Computed values

Calculations on Zn2AuInTe4 in I-42m with HSEsol yield a V/N of 30.0 Å3/atom. With r²SCAN, we obtain for neutral Va(Cu) in Al6Cu7Co in R-3m, rhombohedral (Cu-rich conditions) a defect formation energy of 0.22 eV. Calculations on NaBC6 in P-6, hexagonal with r²SCAN yield an incompressibility of 107 GPa. With r²SCAN+rVV10, we obtain for the (0001) face of SnP2S6 in R3, rhombohedral an ionisation potential from a semi-local functional of 6.45 eV and a depth of the conduction band minimum below the vacuum level in semilocal DFT of 4.75 eV. Calculations on HfTaGa6 in P4/mmm with r²SCAN+rVV10 yield an elastic shear modulus of 98 GPa and a Young's modulus of 236 GPa. Measurements on Ga2ZnS4 (defect chalcopyrite, I-4) find a density of 3.8 g/cm³ (structure uncertain). Calculations on Ga2ZnS4 in Fd-3m, cubic with r²SCAN yield a calculated density of 4.24 g/cm³ and an energy above the convex hull of competing phases of 118 meV atom⁻¹. Calculations on the (010) face of WCu2O4 in C2/c, monoclinic (on: cation) with r²SCAN+U+rVV10 yield an Ead of CO on a metal(loid) cation of -0.78 eV, an Ead of H2O on a metal(loid) cation of -0.79 eV and an E_ads(CO) − E_ads(H2O) on a metal or metalloid ion of 0.01 eV. With r²SCAN, we obtain for the (001) face of AuCoTa2 in P4/nmm, tetragonal a workfunction of 4.39 eV. Calculations on Na3Ba2Ir6B6 in I4/mmm with r²SCAN+rVV10 yield an elastic shear modulus of 42 GPa and a Young's modulus of 100 GPa. With r²SCAN+U, we obtain for CrTi23O48 in Cm a formation energy from the elements of -3.23 eV per atom. With HSE06, we obtain for CuPt-ordered In2AsP in R3m, rhombohedral a calculated electronic band gap of 0.77 eV. Calculations on the (001) face of Pd2SrAs2 in P4/mmm, tetragonal with r²SCAN yield a workfunction of 2.53 eV. With r²SCAN+rVV10, we obtain for the (010) face of MoWO6 in Pmn2_1, orthorhombic an ionisation potential from a semi-local functional of 8.52 eV and a depth of the conduction band minimum below the vacuum level in semilocal DFT of 6.79 eV. With r²SCAN+rVV10, we obtain for the (221) surface of L12 Ni3Ge in Pm-3m an E_surf of 2.39 J m⁻². With HSE06, we obtain for CaBaNF in Pmmn, orthorhombic a calculated electronic band gap of 2.30 eV. With r²SCAN+rVV10, we obtain for neutral Va(S) in perovskite ZrBaS3 (S-rich conditions) a defect formation energy of 3.27 eV.